Simulation summary

At the DFT (r2SCAN) level, non-polar orthorhombic (Pbcn) HfO2 with Si on 3.12% of the cation sites and Ti on 3.12% of the cation sites (stress-free, one quasi-random Hf30SiTiO64 cell) (remark: not checked against measurements) shows a shortest axis of the pseudocubic unit cell of 4.876 Å, a bpc (apc ≤ bpc ≤ cpc) of 5.181 Å and a longest pseudocubic axis of 5.700 Å.
At the DFT-LDA level, polar orthorhombic (Pca21) Hf0.25Zr0.75O2 with Al on 12.5% of the cation sites and compensating vacancies on 3.12% of the O sites (no applied stress, random alloy modelled by one Zr21Hf7Al4O62 SQS, single-domain, axis convention: 1 the longest axis, 3 parallel to P on the fluorite-referenced branch) (remark: not checked against measurements; a more distorted form of the stress-free polar phase is lower) shows a d31 of 1.0 pm/V, a d32 of -2.1 pm/V, a d15 of 1.9 pm/V and a d24 of 9.0 pm/V.
According to TASK on r2SCAN geometries, Cd-doped InAlP2 (P-4m2, 3.12% of In sites substituted, 3.4×10²⁰ cm⁻³) (ordered alloy, periodically repeated neutral dopants, lattice constants fixed at the undoped r2SCAN values, no SOC) (remark: not checked against measurements) has an EC at 0.21 of ΓZ minus E_CBM (undoped host) of 0.109 eV, a doping-induced change in the separation from the CB minimum of the conduction valley at 0.21 along Γ→Z of -0.001 eV, an energy of the conduction valley at R relative to the band edge in the undoped host of 0.103 eV and a change in the R-point conduction valley energy measured from the band edge due to doping of -0.001 eV.
According to hybrid DFT (HSE06), a defect pair of Mg incorporated on the Si sublattice and P incorporated on the C sublattice in 4H-SiC [P63mc, No. 186] (on the quasi-cubic site of C and the quasi-cubic site of Si, net spin 3 μB at charge +2 and 2 μB at charge +1) (remark: the spin is unsure) has a mass-weighted lattice relaxation ΔQ between the +2 and +1 charge states of 0.90 amu^½ Å and a ΔR_max between charge states +2 and +1 of 0.07 Å.
At the r2SCAN+rVV10 level, the band of the antisymmetric Mo-F stretch of F bonded to Mo (one mode per cell) at the reacting site after the step O-H* + O-MoF5* → (O)2MoF4* + HF (earlier: MoF6 binds at O-H and loses F as HF) on α-Al2O3(0001) (hydroxylated, bridging OH: 15.3 nm⁻²) (supercell cross-section 1.4 nm²) (remark: the product may have lower forms) shows a d_avg of the bonds involved in the stretching mode of 1.926 Å and a Cartesian interatomic force constant along the bond of 14.1 eV/Å².
At the r2SCAN+rVV10 level, a top Ni atom (originally bonded to 5 F) carrying 2 NH3 on (110) NiF2 (1.20 nm^2 surface supercell) shows a QTAIM charge of the Ni atom of 1.37 e, an overall QTAIM (Bader) charge of the ligands of 0.28 e, a Δz of the Ni atom (positive outward) of 0.99 Å, a length of the shortest bond between Ni and a surface atom of 2.04 Å and a number of bonds anchoring the nickel atom to the surface that remain of 4.
According to LAK, interstitial F in a TiN(001)/m-HfO2(010)/TiN(001) stack with an excess of 3.7 O per nm² (depth in electrode 2.3 Å (from interface 1), sheet density 9.4×10¹³ cm⁻²) (remark: one site in one model; the defect moves or rebonds away from this site) has a fluorine Bader charge of -0.88 e.
According to HSE06 on r2SCAN geometries, a Ga atom (bonded to 4 O at 1.83 to 1.89 Å) (the lower in coupling of 2 such) in amorphous In-Ga mixed oxide with a molar In-to-Ga ratio of 2:1 (no defects, quench #3) (remark: such values missed their lab check; a learned potential made the glass) has a gallium-71 quadrupolar coupling C_Q of -16.8 MHz.